At the DFT-r2SCAN level, V5As in Cmmm shows a MFA critical temperature Tc of 86 K, a Weiss temperature of 86 K and a magnon energy bandwidth of 223 meV.
According to r2SCAN+rVV10, C12H12N4S2 in #14 has a C–H nearest-neighbor distance of 1.08 Å, a C–N nearest-neighbor distance of 1.33 Å and a C–S nearest-neighbor distance of 1.75 Å.
At the r2SCAN shifted to the HSE06 gap level, Bi2F8Pb in #12 shows an index of refraction at 589 nm for light polarized 24° from the c-axis of 1.84, a n(589 nm) at 12° from the a axis of 1.87 and a RI at 589 nm (along b) of 1.87.
At the r2SCAN+rVV10 level, Cu3P2Se8 in #164 shows a splitting between the top valence band and the next same-spin band of 0.02 eV.
According to DFT-HSE06, CaF4Rb2 in #139 has a theoretical electronic band gap of 8.06 eV.
According to DFT-r2SCAN, Ca3Zn8Ga3 in Immm has a formation energy per atom of -0.31 eV atom⁻¹.
According to r2SCAN+rVV10, C8H18BrNO2SZn in P-1 has a number of 4p electrons per bromine atom in filled states of 5.7 and a DOS-weighted average of E − E_VBM over occupied Br 4p states of -1.04 eV.
According to DFT-r2SCAN, Cr4Fe3MnZr4 in #38 has a plasma frequency ωp of 1.94 eV, a vF,rms of 1.91 ×10⁵ m/s, an electrical resistivity times electron MFP of 27.1 ×10⁻¹⁶ Ω m², a plasma frequency along the direction where it is lowest of 1.32 eV, a maximum plasma frequency of 2.30 eV and a ρλ along the most favorable axis of 19.9 ×10⁻¹⁶ Ω m².
According to DFT-r2SCAN, Al4Cu15Ge in #123 has a formation energy per atom of -0.14 eV atom⁻¹.
At the DFT-r2SCAN level, K3NdO7Si2 in #193 (remark: 4f levels left out) shows a ΔE_hull of 0.0 meV/atom and a volumetric mass density of 3.33 g/cm3.
According to DFT-r2SCAN, CuRh5Se8 in #216 has a formation energy per atom of -0.46 eV atom⁻¹.
According to r2SCAN+rVV10, Cl10Nb2OTe4 in #2 has a size of the O NMR quadrupolar coupling CQ of 0.673 MHz and a highest O NQR frequency of 0.192 MHz.
At the DFT-r2SCAN level, AgAlF6K in #5 shows a saturation magnetization of 0.082 T.
At the DFT-r2SCAN level, Al8CaNi4 in #139 shows a shear modulus of 89.7 GPa, a Young's modulus of 217 GPa, a ν of 0.21, a volumetric mass density of 4.41 g/cm3, a bulk modulus under hydrostatic loading of 126 GPa and a universal anisotropy index A^U of 0.15.
According to DFT-r2SCAN, MgNiZn4 in #51 has a number of 3d electrons per nickel atom in filled states of 9.1, an occupied Ni 3d band centre relative to EF of -1.80 eV, a number of 3d electrons per zinc atom in filled states of 10 and an occupied Zn 3d band centre relative to EF of -7.62 eV.
At the DFT-r2SCAN level, AlB4CrFe2 in #47 shows a formation energy per atom of -0.30 eV atom⁻¹.